Computed values

At the PBE0-D3(BJ)//ωB97X-D3(BJ) level, the gas-phase dissociative electron attachment e⁻ + MgMe(OH) → Mg(OH) + CH3⁻ (remark: not checked against measurements) shows a reaction threshold energy from thermochemistry at 0 K of 2.66 eV.
At the CCSD(T)//ωB97X-D3(BJ) level, the gas-phase dissociative electron attachment e⁻ + PMe2(NCO) → PMe2 + NCO⁻ (remark: not checked against measurements) shows a reaction threshold energy from thermochemistry at 0 K of 0.31 eV.